Crystal; Case; Functional; Shortest Bi-Bi bond length in the cluster [Å]; d_min to surface P [Å]; Σq_Bader over the cluster atoms [e]; net Hirshfeld spin moment of the cluster [Bohr magnetons]; Adhesion energy of the cluster to the support, without cluster relaxation energy (positive = attractive) [eV]
cluster of 4 Bi atoms on the bare InP(110) surface; minimum-energy surface-parallel geometry; r2SCAN+rVV10; 3.05; 2.63; 0.41; 0.0; 5.55